Computed values

crystal  system  functional  remark  solution energy (taking up bixbyite Sc2O3 and giving off monoclinic HfO2) [eV per Sc]
freestanding HfO2 membrane with (001) faces and 6 cation layers, derived from the polar oIII polymorph (Pca2_1)  polar axis along c, 1×2 supercell (52 Å²) with 2 OH⁻ adsorbed on the positive surface and 2 H⁺ on the negative surface, 2 Sc substituting for Hf and 1 oxygen vacancy, dopants in the outermost cation layer of the positive polar surface  PBEsol on r2SCAN+rVV10 geometries  not checked against measurements  0.037